Calculated properties

tantalum hemicarbide (No. 164), Hf diffusion via vacancies, substituting for Ta, as a complex with a vacant Ta site
functional: optB86b-vdW on r2SCAN geometries
remark: not checked against measurements
Eb(solute–vacancy), with Eb > 0 for attraction: 0.22 eV

Y2O3(s) (Ia-3), etch reaction 1/2 Y2O3(s) + 3 HCl(g) + 2 PMe3(g) → YCl3(PMe3)2(g) + 1.5 H2O(g)
functional: HSE06-D3(BJ)//r2SCAN+rVV10
remark: only r2SCAN+rVV10 has a lab check's verdict
ΔE_rxn per atom removed (overall reaction): -1.48 eV

Ta at the coincidence interface of W(001) with TiN(001), substituting on the most compressed W site, one solute atom per 0.80 nm², matched at 8:9 surface cells, rotated by 45°, TiN strained by -0.2% and -0.2%
functional: DFT-r2SCAN
remark: not checked against measurements; an idealized interface, with no sites tried inside the TiN
solute binding energy relative to a substitutional site in bulk W, negative if bound: -0.11 eV

zinc-blende Si0.5Ge0.5, P–B defect pair (PGe–BGe), an ordered alloy, charge 0, Cs symmetry, local vibrational mode: the 7th highest of 10, in a phonon gap
functional: DFT-r2SCAN
remark: its lab check passed, but had no case like this
change in harmonic wavenumber when the defect's boron-11 atom is replaced by boron-10: 1.1 cm^-1

Sb replacing Si at the Ta-terminated WC-type TaN(0001)/C54 TiSi2(001) coincidence interface, 1 solute per 1.38 nm², 7:19 surface-cell coincidence, twist 4.2°, TaN strain -1.2% and -1.8%, axes set so that a < b < c
functional: DFT-PBEsol
remark: not checked against measurements; an idealized interface, with no sites tried inside the TaN
energy change on moving the solute from a substitutional site in bulk TiSi2 to the most stable segregation site: -0.36 eV

step H2* + Cl* → HCl* + H* on Rh(211) with a preadsorbed Cl coverage of 5.6 nm⁻², lateral cell area: 1.07 nm²
functional: r2SCAN+rVV10//rev-vdW-DF2
remark: the same calculation in rev-vdW-DF2 missed its lab check on clean surfaces' barriers; the slab's lower magnetic state isn't used
Ea relative to separately adsorbed reactants: 1.02 eV
reverse activation barrier from the separately adsorbed products: 0.89 eV

pristine copper (110) substrate, Cl atom (bonded to 2 Cu of the surface) of the adsorbed product of the step MoO2Cl2 → MoO2Cl* + Cl*, coverage = 0.93/nm2
functional: PBEsol ΔSCF on r2SCAN+rVV10 geometries
remark: not checked against measurements; not fully relaxed in its magnetic state; the product may have lower forms
Cl 2p3/2 binding energy shift relative to Cl bonded to Mo in gas-phase MoO2Cl2 (work function of the adsorbate-free surface added): -3.89 eV

clean GaN(10-10), ordered monolayer of the alcohol C18H38O (R-OH → RO* + H*, R = octadecyl, H* on a surface anion), grafting density 3.04 molecules/nm², 1 per simulation cell
functional: rev-vdW-DF2
remark: this kind of calculation missed its lab check; such tilts were far too large
tail-group tilt (from surface normal): 59 degrees

reconstructed clean m-HfO2(001) surface, recoil ejection of O from the surface, 1.06 nm² slab at 0 K, O launched along the outward normal from 1.59 Å below the top atom, 3 bonds to substrate Hf
functional: DFT-r2SCAN
remark: on a coarse k-mesh that may miss the band edges
calculated slab band gap before the recoil: 4.29 eV

the reaction CH3OH* → CH3O* + H* on Mo(110) precovered with 3.6 PF3 per nm², 1.12 nm² cell
functional: RPBE//rev-vdW-DF2
remark: any barrier to entering the layer is left out
ETS relative to the gas-phase reactant: -0.01 eV

substitutional Zn on an Al site near the amorphous Al2O3/amorphous InGaZnO4 interface, a-Al2O3 side, 2.0 Å from interface 2, site with 4 O nearest neighbors
functional: DFT-HSE06
remark: one site in one model
M_tot (spin) for charge state 0: 1 μB
nearest-neighbour distance of the Zn atom (Zn–O), q = 0: 1.860 Å
q_IAO(Zn), charge state 0: 1.56 e
maximum Hirshfeld spin moment on a single atom (O), charge state 0: 0.76 μB

pristine tungsten (110) substrate, Cl atom (bonded to Al) of intact adsorbed AlCl3, coverage = 0.88/nm2
functional: r2SCAN on r2SCAN+rVV10 geometries
remark: at best metastable, as a reacted form is lower
Bader effective charge of chlorine in the ground state: -0.80 e

polar orthorhombic (Pca21) Hf0.5Zr0.5O2 with Tm on 12.5% of the cation sites and compensating vacancies on 3.12% of the O sites, zero stress, single Hf14Zr14Tm4O62 SQS, single domain, axis 1 ∥ long axis, axis 3 ∥ P (fluorite reference)
functional: DFT-HSE06
remark: not checked against measurements; functionals disagree widely
piezoelectric charge constant d33: -0.3 pm/V
film piezoelectric modulus d33,f under substrate clamping, along c: -0.86 pm/V

R-stacked bilayer H-WTe2 in the AbA BcB configuration, bottom-up stacking notation, uppercase anions
functional: HSE06-D3(BJ) on r2SCAN+rVV10 geometries
remark: not checked against measurements
electrostatic potential step Δφ across the slab (vacuum above minus below): -48.7 mV

lead zirconate (No. 55), Co atom occupying a Zr lattice site (CoZr)
functional: DFT-r2SCAN
QTAIM charge of the Co atom with the defect in the +7 charge state: 1.71 e
QTAIM charge of the Co atom with the defect in the -2 charge state: 1.37 e
QTAIM charge of the Co atom with the defect in the -5 charge state: 0.38 e

monoclinic ZrO2 (P21/c), Mg on Zr's site next to Si on Zr's site, charge -2, atom: Mg with 7 O at 2.01 to 2.43 Å and 1 Si at 2.87 Å, part of the defect
functional: r2SCAN ΔSCF
remark: such values missed their lab check, which had only other elements; the frozen core may make Mg's shifts 10 to 20% too large
ΔEB(Mg 2p) relative to Mg_Zr (q = -2): 0.04 eV
initial-state Mg 2p binding-energy shift with respect to the Mg_Zr defect with charge -2: 0.05 eV
final-state component of the Mg 2p CLS (vs. Mg_Zr with q = -2): -0.01 eV